Calculated properties

Q: What does evGW0@PBEsol give for trigonal hafnium titanium platinum sulfide HfTiPtS6 in No. 156?
A: The calculated lowest direct band-gap energy E_dir is 1.752 eV.

Q: What does DFT (r2SCAN) give for orthorhombic intermetallic TiNbRu3Ag in No. 38?
A: The volume is 15.0 Å³ per atom.